## RuF₅ + HI → RuF₄I + HF (gas-phase protonolysis)
transition-state theory with Eckart tunneling on r2SCAN-D4//ωB97X-D3(BJ) results
remark: the same calculation in ωB97M-V missed its lab check on rates; in ωB97M-V at 300 °C it's limited by collisions, so only an upper bound; overstated, as the saddle lies below the reactants
log10 of the rate constant in cm³ molecule⁻¹ s⁻¹ (100 °C, high-pressure limit): -9.6
log10 of the rate constant in cm³ molecule⁻¹ s⁻¹ (200 °C, high-pressure limit): -9.5
log10 of the rate constant in cm³ molecule⁻¹ s⁻¹ (300 °C, high-pressure limit): -9.5
log10 of the rate constant in cm³ molecule⁻¹ s⁻¹ (400 °C, high-pressure limit): -9.5

## diamond cubic Si, substitutional Te atom complexed with a substitutional Te atom, charge +1, spin 1/2, about C3v symmetry, nucleus: Te with 3 Si at 2.57 Å, part of the defect, 4.18 Å from the atom with the most spin
r2SCAN on HSE06 geometries results
remark: probably depends on the cell's size; the isotropic part lacks core polarization; in a test radical the isotropic part was over 25% off the all-electron value
isotropic ¹²⁵Te hyperfine coupling a: -217 MHz
axial ¹²⁵Te hyperfine coupling b (A∥ = a + 2b): -10.9 MHz

## zincblende ZnS [F4̄3m, no. 216], Zn monovacancy, charge -2, atom: Zn with 4 S at 2.26 to 2.37 Å, 3.7 Å from the defect
PBEsol ΔSCF on r2SCAN geometries results
remark: such values missed their lab check, which had only other elements
core-level Zn 2p binding-energy shift (relative to the perfect crystal): -0.87 eV

## gas-phase ligand exchange Al(CH3CH(CH3)O)(CH3)2 + SiCl(CH3)3 → Al(CH3CH(CH3)O)(CH3)Cl + Si(CH3)4
ωB97X-D3(BJ) results
Al-C distance (reacting bond in the first reactant): 1.95 Å
Al-C Mayer bond order (reacting bond in the first reactant): 1.08
Hirshfeld charge on the Al in the first reactant: 0.61 e
Si-Cl distance (reacting bond in the second reactant): 2.08 Å
Si-Cl Mayer bond order (reacting bond in the second reactant): 1.09
Hirshfeld charge on the Si in the second reactant: 0.39 e

## amorphous In-Ga-Zn oxide (In:Ga:Zn = 1:4:1), O atom (bonded to 2 In, 1 Ga and 1 Zn; 2.68 Å from the defect) at an O vacancy (charge 0; the missing O was bonded to 1 In and 2 Ga; nearest metals In at 1.2 Å, Ga at 1.6 Å, Ga at 3.2 Å, Ga at 3.3 Å and Ga at 3.4 Å)
DFT (r2SCAN) results
remark: not checked against measurements; a learned potential made the glass; includes a lasting rearrangement of the glass; with the core hole its sign may differ
initial-state O 1s binding-energy shift (relative to its element's mean in the defect-free film): -0.10 eV
initial-state O 1s binding-energy shift (relative to the same atom without the defect): 0.07 eV

## ScF3(100) at its fivefold site, reaction Sc* + 3 F* + 3 CH3SH(g) → Sc vacancy + Sc(SCH3)3(g) + 3 HF(g) at a top Sc atom (originally bonded to 5 F), 1.62 nm² cell
r2SCAN+rVV10 results
remark: this method missed its lab check on which materials etch; includes a rearrangement of the surface; the vacancy's form may be peculiar to r2SCAN+rVV10
overall reaction energy per atom removed: 8.21 eV

## interstitial Li in amorphous Ti₃₅Al₁₅N₅₀, initially placed in the largest voids and relaxed, averaged over sites
RPBE on r2SCAN geometries results
remark: the same calculation in r2SCAN missed its lab check; a learned potential made the glass; single hops understate the barrier to diffusion
barrier of the easiest single hop: 1.01 eV
solution energy at the easiest hop's saddle (against bulk Li): 0.59 eV

## CH₃O(ad) on an Ir(211) slab preloaded with 1.6 C5H4Et groups per nm², surface cell area 1.82 nm²
rev-vdW-DF2 results
remark: this method missed its lab check on clean surfaces
formation energy (against CH4(g), H2O(g) and H2(g)): 0.34 eV

## bare Pt(111), Cl atom (in Cl3Si; bonded to Si; one of 3 alike) of reacted Si2Cl6 (split into Cl3Si (on Pt), Cl2Si (on Pt) and Cl (on Pt)), coverage 0.94 per nm²
r2SCAN ΔSCF on r2SCAN+rVV10 geometries results
remark: not checked against measurements; other products may be lower
core-level Cl 2p3/2 binding-energy shift (relative to Cl bonded to Si in gaseous Si2Cl6, after adding the adsorbate-free surface's work function): -1.94 eV
initial-state part of the Cl 2p3/2 shift (relative to Cl bonded to Si in gaseous Si2Cl6, after adding the adsorbate-free surface's work function): 0.03 eV
final-state (screening) part of the Cl 2p3/2 shift (relative to Cl bonded to Si in gaseous Si2Cl6, after adding the adsorbate-free surface's work function): -1.97 eV

## bare Ni(111) surface, ordered monolayer of C6H6O (R-OH → RO* + ½ H2, R = phenyl), grafting density 4.81 molecules/nm², 2 per simulation cell
optB88-vdW on rev-vdW-DF2 geometries results
remark: not checked against measurements
reaction energy per molecule (from the uncoated surface and the gas, negative if favourable): -0.99 eV

## monoclinic Ga₂O₃, Zn-on-Ga substitution complexed with a F-on-O substitution, charge +1, spin 1/2, on the Ga site with 4 O at a mean 1.84 Å and the O site with 3 Ga at a mean 1.91 Å, about C1 symmetry, nucleus: Ga with 4 O at 1.82 to 1.88 Å, 3.28 Å from the atom with the most spin
PBEsol on HSE06 geometries results
remark: the isotropic part lacks core polarization
isotropic ⁶⁹Ga hyperfine coupling a: -31.1 MHz
axial ⁶⁹Ga hyperfine coupling b (A∥ = a + 2b): 0.78 MHz

## a-InZnO (In:Zn = 1:5), Zn atom (neighbours O at 1.87, 1.94, 1.95 and 2.41 Å; nearest metal Zn at 2.58 Å; 2.34 Å from the defect) at an O vacancy (charge +2; the missing O was bonded to 1 In and 3 Zn; nearest metals Zn at 2.2 Å, In at 2.3 Å, Zn at 2.3 Å, Zn at 2.5 Å and Zn at 3.3 Å)
LAK on r2SCAN geometries results
remark: such values missed their lab check; a learned potential made the glass
quadrupole coupling C_Q of ⁶⁷Zn: 42.8 MHz
field-gradient asymmetry η: 0.65

## amorphous In-Ga oxide (In:Ga = 1:5), Ga atom (bonded to 5 O at 1.90 to 2.02 Å), defect-free, quenched sample 5
LAK on r2SCAN geometries results
remark: such values missed their lab check; a learned potential made the glass
quadrupole coupling C_Q of ⁷¹Ga: 14.4 MHz

## pre-reaction complex of the gas-phase protolysis Hf(NH₂)₃I + NH₃ → Hf(NH₂)₄ + HI, S = 0
ωB97X-D3(BJ) results
H-I distance (bond that the reaction forms): 3.32 Å
H-I Mayer bond order (bond that the reaction forms): 0.00

## wurtzite Al0.67Sc0.33N with Hf on 8.33% of the cation sites and C on 8.33% of the anion sites, stress-free, one quasi-random Al28Sc16Hf4C4N44 cell
r2SCAN+rVV10 results
remark: this method missed its lab check
optical permittivity perpendicular to c: 5.50
optical permittivity along c: 5.96

## a-InZnO (In:Zn = 1:2), O atom (bonded to 2 In and 2 Zn; to 2 In and 1 Zn without the defect; 3.38 Å from the defect) at an O vacancy (charge +2; the missing O was bonded to 2 In and 2 Zn; nearest metals In at 2.4 Å, In at 2.4 Å, Zn at 2.5 Å, Zn at 2.5 Å and Zn at 2.8 Å)
HSE06 on r2SCAN geometries results
remark: such values missed their lab check; a learned potential made the glass; includes a lasting rearrangement of the glass
quadrupole coupling C_Q of ¹⁷O: 2.25 MHz